Calculated properties

Crystal  Space group  Case  Functional  Work function [eV]
Ti2SiGe3  C2  (100) face, film thickness 8.6 Å  LDA  4.47
In2Ni  I4/mcm  (100) face, film thickness 9.5 Å  PBE  3.90